Computed values

According to GGA-PBE, tetragonal Sr2TiNbO6 (P4/mmm, no. 123) (biaxially strained by -3% in the (001) plane) has a N(E) within ~0.2 eV of EF of 0.191 states/eV per atom, a strain-induced change in total energy of 30.48 meV per atom and a mean biaxial stress (tension positive) of -13.37 GPa.
According to GGA-PBEsol, Pb2ZrNbO6 (P4/mmm) (started as P4/mmm) has a N(E) within ~0.2 eV of EF of 0.357 states/eV per atom.
At the PW91 level, tetragonal CoNiAl2 (P4/mmm, no. 123) ([100], [001] shear strain component = +3%) shows a N(E) within ~0.2 eV of EF of 0.458 states/eV per atom, an average Fermi velocity of 4.879 10⁵ m/s, a spin polarization near EF of 20.22 % and a maximum spin magnetic moment on a single atom of 0.530 Bohr magnetons.
According to optB88-vdW, Heusler LiAg2Sn (Fm-3m, no. 225) has a N(E) within ~0.2 eV of EF of 0.241 states/eV per atom and an average Fermi velocity of 11.48 10⁵ m/s.